DFT results

low-density amorphous structure of InGaZnO$_{4}$ at 4.75 grams per cubic centimetre, O atom (bonded to 1 Ga and 2 Zn; 3.61 Å from the defect) at interstitial H (charge -1; as a hydroxyl; nearest metals Zn at 2.5 Å, In at 2.6 Å, Zn at 2.6 Å, In at 3.0 Å and Zn at 3.0 Å); HSE06 on r2SCAN geometries (remark: such values missed their lab check; a learned potential made the glass; it may ionize in a larger cell; metals trap two of the electrons, and in HSE06 such forms are almost never as stable as charge +1); ¹⁷O QCC (C_Q) 4.80 MHz